According to DFT (PBEsol), AlGa3Ge4O14 (P1, #1) has a mixing energy relative to Al2Ge2O7 and Ga2Ge2O7 in the C2/c structure of 1.021 meV atom⁻¹. According to TPSS, AlGaGe2O7 (Cc, #9) (remark: doubtful: it includes the strain energy of another functional's geometry) has a mixing energy relative to Al2Ge2O7 and Ga2Ge2O7 in the C2/c structure of 1.106 meV atom⁻¹.